A (11-20)-oriented surface of PtAg3 [R-3m] (slab thickness = 8.4 Å) was studied in PBEsol (remark: doubtful), where its near-Fermi-level density of states (DOS, window half-width ≈ 0.2 eV) equals 0.410 states/eV per atom.
A (311)-oriented surface of ordered Ba0.5Sr0.5 [Fd-3m] (slab thickness = 11.5 Å) was studied in HSE06 (remark: doubtful: it includes the strain energy of another functional's geometry), where its surface energy γ equals 0.35 J m⁻².
A neutral Ba vacancy in BaNi2Ga2 [Cmcm] (30-atom cell) was studied in HSE06, where its near-Fermi-level density of states (DOS, window half-width ≈ 0.4 eV) equals 0.465 states/eV per atom.
A (010)-oriented surface of Ca6O5F [C2/m] (slab thickness = 15.2 Å) was studied in SevenNet-0 (machine-learned potential), where its surface energy γ equals 0.72 J m⁻².
Within r2SCAN+rVV10, Se substituting for Ge in orthorhombic CuGeO3 [Pmma] (12.5% Se) (remark: not the ground state) is found to have a net spin magnetization integrated over the cell of 8 μB and a maximum atom-resolved spin moment of 0.715 μB.
Within HISS+SOC, Cs3H2F [Immm] (remark: doubtful) is found to have an electron effective mass m* of 0.75 m_e.
A free-standing 2D crystal of PH4I [P4/nmm] (number of layers: 3) was studied in HSE06+D3, where its E_vac − E_CBM equals 3.20 eV.
The (101) surface of CaLa4Au5 [P4/mmm] (10.8 Å film) was studied in LDA, where its near-Fermi-level density of states (DOS, window half-width ≈ 0.2 eV) equals 0.935 states/eV per atom.
Cs2In2As2O [C2/m] was studied in PBEsol, where its volume per atom equals 29.1 Å³/atom.
A (10-10)-oriented surface of La3CrAl3Ge2 [P-62m] (slab thickness = 6.2 Å) was studied in r2SCAN, where its near-Fermi-level density of states (DOS, window half-width ≈ 0.2 eV) equals 0.435 states/eV per atom, its spin polarization near the Fermi level equals -14.85 % and its maximum atom-resolved spin moment equals 3.762 μB.
Within HSE06, a (11-20)-oriented surface of Y2Cu2GeSn [P3m1] (slab thickness = 6.5 Å) is found to have a work function of 4.11 eV.
Within r2SCAN, GdNi2Pd2In [Imm2] is found to have a near-Fermi-level density of states (DOS, window half-width ≈ 0.4 eV) of 0.629 states/eV per atom, a spin polarization near the Fermi level of 14.42 % and a maximum atom-resolved spin moment of 6.833 μB.
A (11-20)-oriented surface of AgCu4Al3 [P3m1] (slab thickness = 6.8 Å) was studied in HSE06, where its work function equals 4.29 eV.
Within SCAN0, Ba2SrCaSe3S [P1] is found to have a calculated energy band gap of 3.76 eV.
Within r2SCAN, Zn replacing S (Zn_{S}) (site 2 of 3) in V5S8 [C2/m] (1 in every 16 substituted) (remark: doubtful: the cells may be in different spin or electronic states, so their differences needn't come from the stated change) is found to have a net spin magnetization integrated over the cell of 9.999 μB and a maximum atom-resolved spin moment of 1.858 μB.
Within HSE06, a neutral N vacancy (V_{N}) (site 5 of 5) in Ga3Al3N5P [Pm] (24 atoms per supercell, pure elements as reference) (remark: doubtful: it includes the strain energy of another functional's geometry) is found to have a defect formation enthalpy ΔHf of 4.17 eV.
ZrV3Mo2Ge4 [Amm2] was studied in PET-OMat-S (machine-learned potential), where its formation energy equals -0.25 eV/atom.
A neutral N vacancy (next to 1 Mo and 3 Nb) in Nb2MoAl3N6 [P3m1] (48-atom cell) was studied in PBEsol (remark: doubtful: the cells may differ in a second way, such as a distortion that only some of them made, so their differences needn't come from the stated change), where its near-Fermi-level density of states (DOS, window half-width ≈ 0.4 eV) equals 0.365 states/eV per atom.
Within PBEsol, a (010) film of YPt2In (about 9 Å thick (on the ordered crystal's own axes), with Al for the outermost In) is found to have a nearest-neighbor distance averaged over all atoms of 2.607 Å, a z_max − z_min of the atomic positions of 6.866 Å and a distance from a substituted site to the nearest host atom in the film of 2.450 Å.
Within HSE03, a neutral Ba vacancy (V_{Ba}) in BaPd4SnP2 [P4/mmm] (cell size N_atoms = 32) is found to have a near-Fermi-level density of states (DOS, window half-width ≈ 0.4 eV) of 0.496 states/eV per atom.
Within LDA, a (001)-oriented surface of TiGa [I4_1/amd] (slab thickness = 19.2 Å) is found to have a work function of 3.92 eV.
Na4La2TcReN8 [C2] was studied in EV93 (remark: doubtful), where its hole effective mass (harmonic mean over directions) equals 2.259 m_e.
Within HISS, a (10-11)-oriented surface of Fe3AlGe [R-3m] (slab thickness = 16.8 Å) (remark: doubtful) is found to have a work function of 4.29 eV.
Within PBEsol, CaIrB [C2/m] is found to have a θD from the mean sound velocity of 231.2 K.